Simulation summary

Crystal & Symmetry & System & measured & Theory & Remark & net magnetic moment μ [Bohr magnetons per atom] \\
\hline
Mn2AlSi & #139 & (100)-oriented surface, film thickness 3.7 Å & - & HISS & - & 1.9 \\
FePd5Cu6 & Immm & (001) surface, 17.2 Å film & - & GGA-PBEsol & - & 0.3 \\
MnPdPt3Zn3 & #47 & - & - & GGA-PBEsol & - & 0.6 \\
Mn3Ga & Pm-3m & - & Mn3Ga (D0_22, I4/mmm): saturation moment per atom 0.1 μB & SOGGA & - & 1.1 \\
MnAl & #141 & (101)-oriented surface, film thickness 13.2 Å & - & r²SCAN & - & 1.5 \\
MnNi2Cu & #139 & (100)-oriented surface, film thickness 7.2 Å & - & HSEsol & - & 1.3 \\
GdTlSe2 & #166 & (11-20)-oriented surface, film thickness 6.2 Å & - & GGA-PBEsol & - & 1.8 \\
HfV2O6 & C2/m & (110) surface, 6.5 Å film & - & HISS & - & 0.2 \\
WV3Se8 & Cm & sheet, 1 layer & - & HSE06+D3(BJ) & - & 0.2 \\
LaCrCl5F & #107 & - & - & GGA-PBEsol & - & 0.4 \\
Sr2NiO3Cl & #129 & (100)-oriented surface, film thickness 5.7 Å & - & GGA-PBEsol & - & 0.2 \\
CeSbTe & - & (001)-oriented film, ca. 9 Å thick & - & WC & - & 0.2 \\
CoPt2Ni & #25 & (110)-oriented surface, film thickness 8.6 Å & - & HSE & doubtful: the cells may be in different spin or electronic states, so their differences needn't come from the stated change & 1.0 \\
Fe2Al & #164 & (0001)-oriented surface, film thickness 12.7 Å & - & LDA & - & 1.3 \\
Rb2MnCu2Te4 & C2/m & (001) surface, 9.6 Å film & - & r²SCAN & - & 0.4 \\
MnFe3Co2 & #65 & (010)-oriented surface, film thickness 11.9 Å & - & r²SCAN & - & 2.5 \\